Calculated properties

crystal & symmetry & theory & result \\
\hline
KMgGaF6 & Imma & r2SCAN shifted to the HSE06 gap & static index of refraction (electronic only) 1.37; high-frequency dielectric constant 1.88; 589 nm refractive index 1.38; zero-frequency electronic birefringence Δn(0) 0.003; birefringence value (Δn) at λ = 589 nm 0.004; Abbe number Vd 110 \\
KCuThSe2S & Cmcm & r2SCAN+rVV10 shifted to the HSE06 gap & static index of refraction (electronic only) 2.43; high-frequency dielectric constant 5.89; 589 nm refractive index 2.60; zero-frequency electronic birefringence Δn(0) 0.190; birefringence value (Δn) at λ = 589 nm 0.239; direct absorption onset at α = 1 μm⁻¹ 2.95 eV \\